{"compound": "tetragonal Al₂BeSiN₄", "space_group": "#121", "system": "(101) surface", "method": "r2SCAN", "surface energy [J/m²]": 3.06}
{"compound": "half-Heusler MgCuSb", "space_group": "F-43m", "method": "r2SCAN+rVV10", "density [g/cm³]": 5.95, "energy above competing phases [meV/atom]": -55, "cohesive energy [eV/atom]": 3.24, "states at Fermi level [per eV per atom]": 0.11}